DFT results

[HSE] TaS2, As(S) defect in a sheet, 1/24 substitution (remark: doubtful: the cells may differ in a second way, such as a distortion that only some of them made, so their differences needn't come from the stated change): workfunction = 5.49 eV
[r²SCAN] (110) orthorhombic Mo2C surface, slab thickness = 11.1 Å: workfunction = 3.80 eV; vs experiment: Mo2C (phase not stated): work function = 4.74 eV